First-principles data

We ran GGA-PBEsol on monoclinic Cd3N2 (C2/m) (lattice fixed to that of Ca3N2) (remark: without LO-TO splitting) and found that its highest zone-center phonon is 502 cm-1.

We ran GGA-PBEsol on tetragonal GaAsSiO (P4/nmm) (lattice fixed to that of CrAsSiO) (remark: without LO-TO splitting) and found that its highest zone-center phonon is 413 cm-1.

When Ba2MgIn3 (Cm) (at 1 GPa) is calculated with GGA-PBEsol (remark: without LO-TO splitting), the highest zone-center phonon is 224 cm-1.

In experiments on unstrained IrO2 (rutile, P42/mnm), the highest zone-centre phonon is 752 cm⁻¹ (A1g, highest of Raman-active modes only, Raman scattering). We ran MACE-MPA-0 (machine-learned potential) on rutile-type IrO2 (+1.12% shear deformation between [100] and [001]) (remark: without LO-TO splitting) and found that its highest zone-center phonon is 661 cm-1.

When trigonal SnSe (P3m1) (under biaxial strain of +2.4% in the (0001) plane, other dimensions fixed) is calculated with LDA (remark: doubtful: it relaxed to a cell whose proportions differ from the given one's by over 8%; without LO-TO splitting), the highest zone-center phonon is 155 cm-1.

We ran r²SCAN on SrCd2PtPb (I4mm) (on the lattice of SrMg2PtPb) (remark: without LO-TO splitting) and found that its highest zone-center phonon is 152 cm-1.

We ran r²SCAN on Rb2TlInO4 (P2/m) (remark: without LO-TO splitting) and found that its highest zone-center phonon is 465 cm-1.

When orthorhombic AuSnSb2 (Cmmm) (at 0.5 gigapascals) is calculated with r²SCAN (remark: without LO-TO splitting), the highest zone-center phonon is 132 cm-1.